Task: estimate the r²SCAN result for Co6LaGe6 [P6/mmm, hexagonal].
Answer: plasma frequency 1.87 eV, rms Fermi velocity 3.00 ×10⁵ m/s, resistivity times mean free path 44.5 ×10⁻¹⁶ Ω m², lowest plasma frequency 1.65 eV, highest plasma frequency 2.25 eV and resistivity times mean free path along best axis 32.5 ×10⁻¹⁶ Ω m²

Q: What does r²SCAN give for Ni6WTi [P-6m2, hexagonal]?
A: The interband ε2 (3 eV) is 25 and the interband ε2 (5 eV) is 8.5.

Q: What does r²SCAN give for Pt7Cu4 [P1]?
A: The mean Bader basin volume (Pt) is 16.2 Å³ and the mean Bader basin volume (Cu) is 10.4 Å³.

Task: estimate the r²SCAN result for Ga3Ge [Pm-3m, cubic].
Answer: nearest neighbours (Ga–Ga) 2.95 Å and nearest neighbours (Ga–Ge) 2.95 Å

Task: estimate the r²SCAN result for Al7Zn2Sr3 [R-3m, rhombohedral].
Answer: unscreened plasma energy of free electrons 4.50 eV, least unscreened plasma energy over polarisations 3.74 eV, lowest plasmon 12.73 eV, plasmonic quality −ε1/ε2 at 633 nm 0.33, sunlight absorbed by an opaque piece 33 % and daylight through a 10 nm film 18 %

Task: estimate the r²SCAN result for Pt3PdNi4 [P4mm, tetragonal].
Answer: volume 13 Å³ per atom

Task: estimate the r²SCAN result for MgTaMn4 [F-43m].
Answer: mean Bader basin volume (Mg) 5.4 Å³, mean Bader basin volume (Ta) 19.2 Å³ and mean Bader basin volume (Mn) 15.2 Å³

Task: estimate the r²SCAN result for AgRbCO3 [Ibca, orthorhombic].
Answer: distance to the next valence band 0.00 eV

Task: estimate the r²SCAN result for Co2GeS4 [Fd-3m, cubic].
Answer: interband ε2 (3 eV) 7.2 and interband ε2 (5 eV) 8.7

Task: estimate the r²SCAN result for ordered Cd0.5Zn0.5Se0.5S0.5 [P3m1, trigonal].
Answer: electron effective mass 0.15 electron masses

Q: What does r2SCAN+rVV10 give for HgGeS [Pmmn]?
A: The band centre from the Fermi level (filled shells, S 3p) is -4.32 eV.

Task: estimate the r²SCAN result for Zn2Ag4Sr3 [C2/m, monoclinic].
Answer: elastic constant (C11) 60.2 GPa, elastic constant (C12) 36.3 GPa, elastic constant (C13) 27.0 GPa, elastic constant (C22) 75.9 GPa, elastic constant (C23) 36.9 GPa and elastic constant (C33) 61.9 GPa